Computed values

crystal & symmetry & system & theory & remark & result \\
\hline
Ba₂Cu₃Sn₅ & #72 & - & r2SCAN & - & density 7.03 g/cm³; energy above competing phases 29 meV/atom; cohesive energy 3.60 eV/atom; states at Fermi level 0.37 per eV per atom \\
NiPdSi₂ (110) surface & #26 & nonmagnetic calculation & r2SCAN+rVV10 & - & work function 4.84 eV \\
ZnSnSbAs & #9 & - & r2SCAN+rVV10 & - & bulk modulus 57 GPa \\
Cr₄SnSe₈ & #216 & - & r2SCAN, quasi-harmonic to first order & - & mean linear thermal expansion at 300 K by r2SCAN 10.2 10⁻⁶/K; mean linear thermal expansion from 300 to 1000 K by r2SCAN 10.6 10⁻⁶/K; mean Grüneisen parameter at 300 K by r2SCAN 0.923; thermal pressure coefficient at 300 K by r2SCAN 1.54 MPa/K \\
ordered ScSe₀.₇₅S₀.₂₅ & #65 & - & r2SCAN & - & width of the clear window above the lowest plasmon 0.00 eV; width of the hyperbolic range of photon energy 0.00 eV; chroma C* 52; lightness L* 75; redness a* -4; yellowness b* 52 \\
monoclinic Cu2GeS3 & Cc & - & r2SCAN+rVV10 & - & volume 18.1 Å³ per atom \\
Sc₂GaS & #63 & - & r2SCAN+rVV10 & - & net magnetic moment 0.00 μB per atom \\
PrIr₃Al₂ & #191 & - & r2SCAN & - & volume 17.3 Å³ per atom \\
SrBi₂O₆ & #162 & - & HSEsol & - & calculated least direct gap 3.14 eV; density 7.16 g/cm³; energy above competing phases 26 meV/atom \\
Ta₂MnB₂ (301) surface & #127 & - & r2SCAN+rVV10 & - & work function 4.32 eV \\
CdZnSeS & #160 & - & AMSET without the carriers' screening of phonons (r2SCAN's bands fitted to HSE06's, with spin-orbit coupling) & - & mobility of holes at 600 K by AMSET 13 cm²/(V s); peak power factor with holes at 600 K by AMSET 5.3 μW/(cm K²); Seebeck coefficient with 10¹⁹ holes per cm³ at 600 K by AMSET 354 μV/K; peak figure of merit with holes at 600 K for an assumed lattice 0.24; mobility of holes at 600 K by AMSET along the second-best axis 19 cm²/(V s); rate at which polar phonons scatter holes in the pure crystal at 600 K 177.7 per ps \\
Ni5Ge3 & C2/c & - & PBEsol & - & density 8.86 g/cm³; energy above competing phases -5 meV/atom; states at Fermi level 0.61 per eV per atom \\
ordered InSe₀.₇₅S₀.₂₅ & #186 & - & AMSET without the carriers' screening of phonons (r2SCAN's bands fitted to HSE06's, with spin-orbit coupling) & - & share of polar phonons in the pure crystal's scattering of electrons at 300 K 97 %; ratio of the best axis's peak power factor with electrons at 300 K by AMSET to the worst axis's at that doping 1.2; peak power factor with electrons at 300 K by AMSET along the best axis 4.2 μW/(cm K²); conductivity with 10¹⁹ electrons per cm³ at 300 K by AMSET 345 S/cm; mobility with 10¹⁹ electrons per cm³ at 300 K by AMSET 215 cm²/(V s) \\
Heusler Au₂ZrIn & #225 & - & r2SCAN & with spin-orbit coupling & energy above competing phases 41 meV/atom \\
ScZr4N5 & I4/m & - & r2SCAN & - & density 6.69 g/cm³; energy above competing phases 5 meV/atom; cohesive energy 7.08 eV/atom; states at Fermi level 0.29 per eV per atom \\
TlTcO₃ & #221 & - & r2SCAN & - & chroma C* 25; lightness L* 62; redness a* 19; yellowness b* 16; least plasma energy over polarisations 2.45 eV; ratio of the second-greatest to the greatest of the three principal plasma energies 0.57 \\